DFT results

EAM (force field) run on Co-Pd-Ni compound Co₂PdNi₄ in R3̄m finished: bulk modulus = 174 GPa
DFT-PBEsol run on Cs₂AuCuO₂ (cesium gold copper oxide) in C2/m finished: directionally averaged hole effective mass (harmonic mean) = 0.541 mₑ, Hill shear modulus = 6.15 GPa, E_VRH = 16.71 GPa, ν_VRH = 0.358, longitudinal sound velocity vl (polycrystalline) = 2.222 km s⁻¹
PET-OMat-S (machine-learned potential) run on Cr3Fe3Ni2C2 in P-4m2, -0.8% uniaxial strain along [110] finished: volume per atom = 10.6 Å3/atom
DFT-PBEsol run on Heusler Co₂MnGa in Fm3̄m finished: average DOS within approximately ±0.2 eV of the Fermi level = 0.557 states/eV per atom, ⟨vF⟩ = 1.899 10⁵ m/s, spin polarisation in the vicinity of the Fermi level = 75.42 %, Hill shear modulus = 95.56 GPa, E_VRH = 250.4 GPa, stiffness matrix element C11 = 277.4 GPa